Calculated properties

Task: estimate the scalar-relativistic Hartree-Fock result for an isolated pair of neutral Te and Ba atoms (lowest electronic state found, relative to the separate atoms) (remark: not checked against measurements).
Answer: interatomic potential energy U(r) at r = 1.4 Å 83.83 eV, interatomic potential energy U(r) at r = 1.5 Å 60.08 eV, interatomic potential energy U(r) at r = 1.6 Å 43.19 eV, interatomic potential energy U(r) at r = 1.8 Å 22.14 eV, interatomic potential energy U(r) at r = 2 Å 10.84 eV and interatomic potential energy U(r) at r = 2.2 Å 4.395 eV

Q: What does scalar-relativistic ωB97M-V give for a free pair of neutral helium and silver atoms (lowest-lying state found, measured from the free-atom dissociation limit) (remark: not checked against measurements)?
A: The interatomic potential energy U(r) at r = 1.3 Å is 4.819 eV, the interatomic potential energy U(r) at r = 1.4 Å is 3.221 eV, the interatomic potential energy U(r) at r = 1.5 Å is 2.205 eV, the interatomic potential energy U(r) at r = 1.6 Å is 1.548 eV, the interatomic potential energy U(r) at r = 1.8 Å is 0.817 eV and the interatomic potential energy U(r) at r = 2 Å is 0.462 eV.

Q: What does scalar-relativistic Hartree-Fock give for a free pair of neutral nitrogen and cesium atoms (lowest-lying state found, measured from the free-atom dissociation limit) (remark: not checked against measurements)?
A: The interatomic potential energy U(r) at r = 0.2 Å is 7116.5 eV, the interatomic potential energy U(r) at r = 0.25 Å is 4395.2 eV, the interatomic potential energy U(r) at r = 0.3 Å is 2902.2 eV, the interatomic potential energy U(r) at r = 0.35 Å is 2026.2 eV, the interatomic potential energy U(r) at r = 0.4 Å is 1464.5 eV and the interatomic potential energy U(r) at r = 0.45 Å is 1074.6 eV.

Task: estimate the scalar-relativistic Hartree-Fock result for a free pair of neutral lithium and scandium atoms (lowest-lying state found, measured from the free-atom dissociation limit) (remark: not checked against measurements).
Answer: interatomic potential energy U(r) at r = 0.7 Å 78.60 eV, interatomic potential energy U(r) at r = 0.8 Å 52.77 eV, interatomic potential energy U(r) at r = 0.9 Å 35.16 eV, interatomic potential energy U(r) at r = 1 Å 23.37 eV, interatomic potential energy U(r) at r = 1.1 Å 15.70 eV and interatomic potential energy U(r) at r = 1.2 Å 10.81 eV